First-principles data

CsPbGeO3F (space group #187) | LAK (remark: doubtful: it includes the strain energy of another functional's geometry) | energy of formation: -1.8 eV per atom
ordered PbHg2S0.5Se2.5 (space group #156) | WC | calculated band gap: 0.0 eV
Cu3Ga2Sb (space group P4/mmm) | DFT-HSE06 | calculated band gap: 0.0 eV
Ag12Sn2BiP (space group #139) | DFT-PBEsol | density of states within about 0.4 eV of the Fermi level: 0.282 states/eV per atom